Compound & Space group & Method & Result \\
\hline
ZrSnSe4 & Cmc21 & r2SCAN+rVV10 & hole DOS effective mass 0.74 mₑ; valence band effective density of states N$_v$ at 300 K 1.6e+19 per cm³; VB1–VB2 splitting 0.62 eV \\
In$_2$ZnCl$_2$F$_2$ & C2/m, #12 & r2SCAN+rVV10 & hole DOS effective mass 1.3 mₑ; valence band effective density of states N$_v$ at 300 K 3.8e+19 per cm³; VB1–VB2 splitting 1.15 eV \\
BiAgBr$_4$ & P2/m, #10 & r2SCAN+rVV10 & hole DOS effective mass 4.4 mₑ; valence band effective density of states N$_v$ at 300 K 2.3e+20 per cm³; VB1–VB2 splitting 0.39 eV \\
VSe$_2$Br$_2$ & P-1, #2 & r2SCAN+rVV10 & hole DOS effective mass 1.8 mₑ; valence band effective density of states N$_v$ at 300 K 6.1e+19 per cm³; spacing between the uppermost valence band and the next one of like spin 0.22 eV \\